First-principles data

Hf6NiAl2 [P-62m]
functional: DFT (r2SCAN)
bare Drude plasma energy: 3.85 eV
minimum unscreened plasma energy over polarizations: 1.89 eV
lowest plasmon energy: 16.26 eV
solar absorptance of an opaque sample: 45 %
visible transmittance T_vis at a film thickness of 10 nm: 21 %
width of the photon-energy range with hyperbolic dispersion: 0.00 eV

ZrTaO4 [I41md]
functional: DFT (r2SCAN)
dNN(Ta–O): 2.01 Å
dNN(Zr–O): 2.08 Å

Y4C2BiS [P-6m2]
functional: DFT (r2SCAN)
formation energy: -1.13 eV/atom

YPdGa [P-6m2]
functional: DFT (r2SCAN)
avg. Bader vol. (Y): 15.5 Å³
avg. Bader vol. (Pd): 24.5 Å³
avg. Bader vol. (Ga): 20.5 Å³

CaRhIrAl2 [P4/nmm]
functional: DFT (r2SCAN)
Ca-site Vzz: 0.30 ×10²¹ V/m²
ηQ(Ca): 0.00
magnitude of CQ(Ca): 0.297 MHz
maximum calcium nuclear quadrupole resonance (NQR) frequency: 0.064 MHz
Rh-site Vzz: 10.8 ×10²¹ V/m²
ηQ(Rh): 0.00

Ta4ZnB [P4/mcc]
functional: DFT (r2SCAN)
remark: metallic, and in good metals electrons carry most of the heat
B/G: 1.67
longitudinal wave velocity: 5.13 km/s
shear wave velocity: 2.96 km/s
average acoustic velocity: 3.29 km/s
characteristic Debye temperature Θ: 397 K
lower limit of lattice thermal conductivity: 1.0 W/(m·K)

KLiReBr6 [P-31c]
functional: r2SCAN+rVV10
Br-site Vzz: 33.1 ×10²¹ V/m²
ηQ(Br): 0.15
magnitude of CQ(Br): 247 MHz
maximum bromine nuclear quadrupole resonance (NQR) frequency: 124 MHz

La6Au2CO [P21/c]
functional: DFT (r2SCAN)
second-order elastic constant C46: 1.5 GPa